Ca3Zr2O7 (Ruddlesden-Popper), (001) film at 0% biaxial strain, space group Cmc21, the ideal Ruddlesden-Popper cell's axes a ≤ b, single domain at 0 K and fixed strain
functional: r²SCAN+rVV10 with PBEsol's Born charges and ε∞
remark: not checked against measurements
permittivity between fields of ±1 MV/cm (normal to the film): 21.7
polarization induced by 1 MV/cm (normal to the film): 1.83 μC/cm²
energy density stored at 1 MV/cm (normal to the film): 0.91 J/cm³

perovskite LaScO3, (001) film at -2% biaxial strain, space group P21/m, pseudocubic axes a ≤ b, single domain at 0 K and fixed strain
functional: GGA-PBEsol
remark: not checked against measurements
permittivity between fields of ±1 MV/cm (normal to the film): 34.2
polarization induced by 1 MV/cm (normal to the film): 2.94 μC/cm²
energy density stored at 1 MV/cm (normal to the film): 1.47 J/cm³

germanium-alloyed rutile TiO2 containing 1 Ge in place of Ti per 8 formula units, (110) film at +2% biaxial strain, space group Cm, the ideal rutile cell's axes a ≤ b, single domain at 0 K and fixed strain
functional: LDA
remark: the same calculation in r2SCAN+rVV10 missed its lab check; functionals disagree on whether it's polar; for one orientation of the dopants; the soft mode is very sensitive to the pseudopotentials; the cell is polar, so this may be a frozen ferroelectric's response; undoped rutile TiO2 comes out much too soft
permittivity between fields of ±1 MV/cm (normal to the film): 123
polarization induced by 1 MV/cm (normal to the film): 10.80 μC/cm²
energy density stored at 1 MV/cm (normal to the film): 4.91 J/cm³

MgO:Ba (rock salt, 2 Ba_Mg in 16 f.u.), one quasi-random cell, stress-free, space group Fmm2, pseudocubic axes a ≤ b ≤ c, single domain at 0 K and fixed strain
functional: r²SCAN+rVV10 with PBEsol's Born charges and ε∞
remark: not checked against measurements; the rock-salt cell is partly reconstructed; r2SCAN+rVV10 misses the rise in permittivity seen in real (Be,Mg)O films
permittivity between fields of ±1 MV/cm (along c): 12.4
polarization induced by 1 MV/cm (along c, in the stiffer sense): 1.00 μC/cm²
energy density stored at 1 MV/cm (along c, in the stiffer sense): 0.49 J/cm³
polarization induced by 1 MV/cm (along c, in the softer sense): 1.02 μC/cm²
energy density stored at 1 MV/cm (along c, in the softer sense): 0.52 J/cm³

rutile-type TiO2, (001) film clamped to the lattice of IrO2, space group P42/mnm, the ideal rutile cell's axes a ≤ b, single domain at 0 K and fixed strain
functional: GGA-PBEsol
remark: the same calculation in r2SCAN+rVV10 missed its lab check; undoped rutile TiO2 comes out much too soft
permittivity between fields of ±1 MV/cm (normal to the film): 298
polarization induced by 1 MV/cm (normal to the film): 26.27 μC/cm²
energy density stored at 1 MV/cm (normal to the film): 11.44 J/cm³

a (001) superlattice of rutile TiO2 and HfO2, 3 and 1 cation planes in turn, stress-free, space group Imma, the ideal rutile cell's axes a ≤ b, single domain at 0 K and fixed strain
functional: r²SCAN+rVV10 with PBEsol's Born charges and ε∞
remark: this method missed its lab check; undoped rutile TiO2 comes out much too soft
permittivity between fields of ±1 MV/cm (normal to the layers): 192
polarization induced by 1 MV/cm (normal to the layers): 16.94 μC/cm²
energy density stored at 1 MV/cm (normal to the layers): 7.32 J/cm³

16-formula-unit anatase TiO2 cell containing 1 substitutional La_Ti and 1 interstitial H_i, lowest arrangement found, stress-free, space group Pm, the ideal anatase cell's axes a ≤ b, single domain at 0 K and fixed strain
functional: r²SCAN+rVV10 with PBEsol's Born charges and ε∞
remark: this method missed its lab check
permittivity between fields of ±1 MV/cm (along b): 49.9
polarization induced by 1 MV/cm (along b): 4.33 μC/cm²
energy density stored at 1 MV/cm (along b): 2.15 J/cm³

perovskite phase of SrHfO3, (001) film at +2% biaxial strain, space group Pnma, pseudocubic axes a ≤ b, single domain at 0 K and fixed strain
functional: GGA-PBEsol
remark: not checked against measurements
permittivity between fields of ±1 MV/cm (normal to the film): 28.3
polarization induced by 1 MV/cm (normal to the film): 2.41 μC/cm²
energy density stored at 1 MV/cm (normal to the film): 1.21 J/cm³

perovskite SrZrO3:Ca (4 Ca_Sr per 8 f.u.), one quasi-random cell, stress-free, space group Pm, pseudocubic axes a ≤ b ≤ c, single domain at 0 K and fixed strain
functional: r²SCAN+rVV10 with PBEsol's Born charges and ε∞
remark: not checked against measurements; the perovskite cell's tilts and polarity may come from its cation order; the cell is polar, so this may be a frozen ferroelectric's response
permittivity between fields of ±1 MV/cm (along a): 42.8
polarization induced by 1 MV/cm (along a): 3.70 μC/cm²
energy density stored at 1 MV/cm (along a): 1.83 J/cm³

SrTiO3 (perovskite, 8 f.u.) with Al-for-Ti substitution (×2) and O vacancy (×1), lowest arrangement found, stress-free, space group Amm2, pseudocubic axes a ≤ b ≤ c, single domain at 0 K and fixed strain
functional: LDA
remark: the same calculation in r2SCAN+rVV10 missed its lab check; the cell is polar, so this may be a frozen ferroelectric's response; omits the quantum motion that keeps real SrTiO3 non-polar
permittivity between fields of ±1 MV/cm (along c): 138
polarization induced by 1 MV/cm (along c): 12.15 μC/cm²
energy density stored at 1 MV/cm (along c): 4.79 J/cm³

rutile-type TiO2, (111) film clamped to the lattice of SnO2, space group Cc, the ideal rutile cell's axes a ≤ b, single domain at 0 K and fixed strain
functional: r²SCAN+rVV10 with PBEsol's Born charges and ε∞
remark: this method missed its lab check; the cell is polar, so this may be a frozen ferroelectric's response; undoped rutile TiO2 comes out much too soft
permittivity between fields of ±1 MV/cm (normal to the film): 132
polarization induced by 1 MV/cm (normal to the film, in the stiffer sense): 9.79 μC/cm²
energy density stored at 1 MV/cm (normal to the film, in the stiffer sense): 4.67 J/cm³

Ruddlesden-Popper phase Sr3Ti2O7 with 2 Hf substituted for Ti in a cell of 2 formula units, lowest arrangement found, stress-free, space group Cc, the ideal Ruddlesden-Popper cell's axes a ≤ b, single domain at 0 K and fixed strain
functional: LDA
remark: the same calculation in r2SCAN+rVV10 missed its lab check; the field probably drives it into or near another form; the cell is polar, so this may be a frozen ferroelectric's response
permittivity between fields of ±1 MV/cm (along b): 117
polarization induced by 1 MV/cm (along b, in the stiffer sense): 4.35 μC/cm²
energy density stored at 1 MV/cm (along b, in the stiffer sense): 2.03 J/cm³
polarization induced by 1 MV/cm (along b, in the softer sense): 16.11 μC/cm²
energy density stored at 1 MV/cm (along b, in the softer sense): 8.71 J/cm³

anatase TiO2 with 1 Nd for Ti and 1 F for O in 8 formula units, lowest arrangement found, stress-free, space group Cm, the ideal anatase cell's axes a ≤ b, single domain at 0 K and fixed strain
functional: r²SCAN+rVV10 with PBEsol's Born charges and ε∞
remark: this method missed its lab check; the cell is polar, so this may be a frozen ferroelectric's response; its symmetry isn't settled
permittivity between fields of ±1 MV/cm (along b): 104
polarization induced by 1 MV/cm (along b): 9.12 μC/cm²
energy density stored at 1 MV/cm (along b): 3.69 J/cm³

rutile-type TiO2, (110) film strained 25% of the way to the lattice of RhO2, space group Ima2, the ideal rutile cell's axes a ≤ b, single domain at 0 K and fixed strain
functional: r²SCAN+rVV10 with PBEsol's Born charges and ε∞
remark: this method missed its lab check; its symmetry isn't settled; undoped rutile TiO2 comes out much too soft
permittivity between fields of ±1 MV/cm (normal to the film): 229
polarization induced by 1 MV/cm (normal to the film): 20.18 μC/cm²
energy density stored at 1 MV/cm (normal to the film): 7.78 J/cm³

Sr2ZrO4 (Ruddlesden-Popper), stress-free, space group P42/ncm, the ideal Ruddlesden-Popper cell's axes a ≤ b, single domain at 0 K and fixed strain
functional: LDA
remark: not checked against measurements
permittivity between fields of ±1 MV/cm (along b): 25.2
polarization induced by 1 MV/cm (along b): 2.14 μC/cm²
energy density stored at 1 MV/cm (along b): 1.07 J/cm³

(110) superlattice composed of the perovskites SrTiO3 and LaAlO3, 1 and 1 cation planes in turn, stress-free, space group Pmma, pseudocubic axes a ≤ b, single domain at 0 K and fixed strain
functional: GGA-PBEsol
remark: the same calculation in r2SCAN+rVV10 missed its lab check; its symmetry isn't settled; omits the quantum motion that keeps real SrTiO3 non-polar
permittivity between fields of ±1 MV/cm (normal to the layers): 55.6
polarization induced by 1 MV/cm (normal to the layers): 4.84 μC/cm²
energy density stored at 1 MV/cm (normal to the layers): 2.42 J/cm³